DFT results

the reaction AlHCl* → AlCl* + H* on Mo(110) / RPBE//rev-vdW-DF2 / activation barrier from the adsorbed reactant 0.18 eV
the reaction H2* → 2 H* on Ru(10-15) precovered with 5.9 C2H5 per nm², 1.35 nm² cell / optB88-vdW//rev-vdW-DF2 (remark: the same calculation in rev-vdW-DF2 missed its lab check on clean surfaces' barriers; the layer rearranges into a lower form than its reference; it may split as it lands; the barrier may be too high, as the path starts above the reactants' lowest state; counts from the reactant's rearranged layer; the top may be too high, as its layer is in a higher form than the reactant's; the search may have missed a lower arrangement of the layer) / activation barrier from the adsorbed reactant 0.56 eV
surface reaction CHCHCCHC_ads → CCHCCHC_ads + H_ads on single-crystal Rh(111) / rev-vdW-DF2 (remark: this method missed its lab check) / activation barrier from the adsorbed reactant 0.76 eV
the reaction N2O* → NO* + N* on Ir(111) / RPBE//rev-vdW-DF2 (remark: the reactant is unbound in this method, so this means little) / activation barrier from the adsorbed reactant 0.33 eV
reaction cyclo[CH(SiH)CHCHCHCH]* → cyclo[CH(Si)CHCHCHCH]* + H* on Si-terminated C49-TiSi2(021) (axes a < c < b) / RPBE//rev-vdW-DF2 / activation barrier from the adsorbed reactant 0.41 eV